Calculated properties

an adatom of Bi on free-standing monolayer InSe | HSE06 hybrid DFT (remark: lacks dispersion, which matters here; such sites, shapes and spins missed their lab check) | distance from the Bi atom to its nearest Se (charge 0): 3.92 Å